First-principles data

Task: estimate the PET-OMat-S (machine-learned potential) result for Ta2V6Pd [#71].
Answer: Hill shear modulus 47.26 GPa, Young's modulus (Voigt–Reuss–Hill average) 130.3 GPa, max. Γ phonon freq. (computed cell) 268.7 cm⁻¹, mixing energy relative to Ta8Pd and V8Pd in the I4/mmm structure 24.18 meV/atom, VRH Poisson's ratio 0.378 and polycrystalline longitudinal sound velocity 4.984 km s⁻¹

Q: What does SevenNet-0 (machine-learned potential) give for PdNiSi2 [#11]?
A: The Hill shear modulus is 35.80 GPa, the Young's modulus (Voigt–Reuss–Hill average) is 99.76 GPa, the max. Γ phonon freq. (computed cell) is 349.0 cm⁻¹, the VRH Poisson's ratio is 0.393, the polycrystalline longitudinal sound velocity is 5.520 km s⁻¹ and the polycrystalline transverse sound velocity is 2.314 km s⁻¹.

Q: What does SevenNet-0 (machine-learned potential) give for PdGaO2 [#166]?
A: The Hill shear modulus is 61.85 GPa, the Young's modulus (Voigt–Reuss–Hill average) is 165.5 GPa, the C11 is 236.1 GPa, the C12 is 112.0 GPa, the C13 is 106.5 GPa and the C33 is 470.2 GPa.

Q: What does PET-OMat-S (machine-learned potential) give for Ti3Se [#223]?
A: The Hill shear modulus is 30.45 GPa, the Young's modulus (Voigt–Reuss–Hill average) is 82.91 GPa, the C11 is 153.0 GPa, the C12 is 73.24 GPa, the C44 is 25.38 GPa and the VRH Poisson's ratio is 0.362.